Computed values

Calculations on bulk diffusion of Cu in Ir with DFT (PBEsol) (remark: the same calculation in r2SCAN missed its lab check) yield an energy of the substitutional Cu above the most stable state of Cu there of 0.00 eV and an energy of the pair of substitutional Cu and a vacancy on Ir sites above the most stable state of Cu there of 1.90 eV.